Calculated properties

- Y2FeRhAl4 in Amm2, No. 38: r2SCAN principal component of the electric field gradient at the iron site -2.48 ×10²¹ V/m², EFG asymmetry (Fe) 0.04, principal component of the electric field gradient at the rhodium site -1.76 ×10²¹ V/m², EFG asymmetry (Rh) 0.19